First-principles data

δ-TiN, (110) face, 8.9 Å thick / GGA-PBE / DOS within ~0.2 eV of E_F: 0.396 states/eV per atom
ordered Ta0.75Nb0.25 [Cmmm, orthorhombic], (010) face, 7.1 Å thick / GGA-PBEsol / WF: 4.84 eV
InN [F-43m, cubic], (110) face, 3.6 Å thick / HSEsol / VBM depth below vacuum: 6.14 eV
TiSnSe4 [P3m1, trigonal], Sb_Se (site 3 of 4), on 1 of 16 sublattice sites / PBE+D3(BJ) (remark: doubtful) / substitution energy: 1.52 eV
w-BN, (11-20) face, 7.7 Å thick / HSEsol / VBM depth below vacuum: 7.57 eV
Ni2GeSi [Pmc21] / r2SCAN+rVV10 / average volume per atom: 12.5 Å3/atom
ZrNbN2 [P-6m2, hexagonal] / GGA-PBE / DOS within ~0.2 eV of E_F: 0.393 states/eV per atom / Fermi-surface average of v_F: 4.154 10⁵ m/s
SnCSi6 [R3m, rhombohedral], V_C×, 32-atom supercell / GGA-PBE / DOS within ~0.4 eV of E_F: 0.217 states/eV per atom
trigonal Se [P3221], Sb substituting for Se, 1 in 27 / HSE06 (remark: doubtful) / total magnetic moment per cell: 0.000 μB / highest spin moment of any atom: 0.000 μB
PbSi3C2Ge2 [Pm, monoclinic] / GGA-PBE / E_form: 0.38 eV/atom
paraguanajuatite (Bi2Se3), two-dimensional crystal, 1L / PBEsol+D3 / VBM depth below vacuum: 5.90 eV
MgCdTe2 [I-42d], (110) surface, 9.1 Å film / HSE06@PBE / VBM depth below vacuum: 6.03 eV
LuZrPt4 [C2/m, monoclinic] / GGA-PBE / DOS within ~0.4 eV of E_F: 0.687 states/eV per atom
pseudobrookite-type MgTi2O5, (001) face, 15.2 Å thick / LDA (remark: doubtful: it includes the strain energy of another functional's geometry) / E_surf: 1.62 J/m2
ordered Si0.5Ge2.5N4 [Pm, monoclinic], V_N× (site 4 of 8), 28-atom supercell, referenced to the pure elements / MACE-MPA-0 (machine-learned potential) / ΔE_f: 2.00 eV
Na2CoRuO4 [C2/m] / PET-OMat-S (machine-learned potential) / average volume per atom: 11.1 Å3/atom
ordered TiS1.5Se0.5 [P3m1, trigonal], V_Se×, 24-atom supercell / r2SCAN+D3(BJ) (remark: doubtful) / DOS within ~0.4 eV of E_F: 0.397 states/eV per atom
ordered Sn0.25Ge0.5Si0.25O2 [Pm, monoclinic] / LDA (remark: doubtful: it includes the strain energy of another functional's geometry) / E_form: -2.23 eV/atom
TiSi3O8 [P2/m, monoclinic], O_i×, 48-atom supercell, referenced to the pure elements / r²SCAN (remark: doubtful: it includes the strain energy of another functional's geometry) / ΔE_f: 3.10 eV
KYPt2P2 [Pmm2, orthorhombic], H_i×, 24-atom supercell, referenced to the pure elements / GGA-PBE / ΔE_f: 0.28 eV
Sb2Se3, V_Sb× (3-fold site) in a sheet, 30-atom supercell / GGA-PBE (remark: doubtful) / WF: 5.28 eV
CdIrO3 [Cmcm, orthorhombic] / r²SCAN / net magnetization: 0.20 μB/atom
ordered Sc0.5Al0.25In0.25N [Cmmm, orthorhombic] / GW (G₀W₀@PBE) / calculated bandgap: 1.80 eV
In2NAs [R3m, rhombohedral], Sn_In (3-fold site), doped with 12.5% tin / GGA-PBEsol / unit-cell parameter a: 3.896 Å / c-axis lattice parameter: 19.65 Å / avg. dopant–NN distance (3 neighbors): 2.273 Å / atomic volume change ΔΩ/Ω_0: 1.151 %